First-principles data

AlGa3Se2S2Te2 in #1 by HSE12 -> median photon energy of the optical transitions 6.467 eV
La10Ge3As3 in #157, neutral La vacancy (next to 3 As, 3 Ge and 8 La), supercell of 48 atoms by r²SCAN -> avg. 1NN radial relaxation around the defect (+ outward, − inward) -0.067 angstrom, max. displacement of host atoms 0.312 angstrom